First-principles data

| Compound | Symmetry | Case | Method | Remark | Result |
|---|---|---|---|---|---|
| alpha-quartz silica | - | -1.5% (0001) biaxial strain | DFT-PBE | - | energy relative to the unstrained cell 1.988 meV/atom; mean in-plane stress, positive in tension -1.220 GPa |
| Li$_2$TaSbO$_6$ | P4/m | - | LDA (VWN) | doubtful | hole mass (harmonic mean over directions) 1.683 m_e |
| GeSi$_5$ | P2/m | - | DFT (LDA) | - | calculated band gap 0.4 eV |
| Ge$_2$PbC$_3$ | - | freestanding sheet, biaxial strain ε$_∥$ = +1.2% | DFT-PBE | - | calculated band gap 0.0 eV |
| PtSSe | - | sheet, -1.5% biaxial strain in its plane | DFT-PBEsol | - | calculated smallest direct gap 1.692 eV |
| ZrCu$_2$Hg | Fm$\bar{3}$m | - | MACE-MPA-0 (machine-learned potential) | - | bulk modulus 120 GPa |
| PbGeO2 | Cm | at 2 GPa | DFT (LDA) | doubtful | hole mass (harmonic mean over directions) 2.562 m_e |
| Sc$_2$AgAl | F$\bar{4}$3m | - | rev-vdW-DF2 | - | volume 20 Å³/atom |